1. orthorhombic Gd1 Zn3(011) in Pnma, No. 62: r2SCAN meta-GGA specific surface energy 1.27 J/m²